| Compound | Space group | Theory | E_f [eV atom⁻¹] |
|---|---|---|---|
| Ba3Fe2SnO9 | P-3m1 | HSE06 | -2.0 |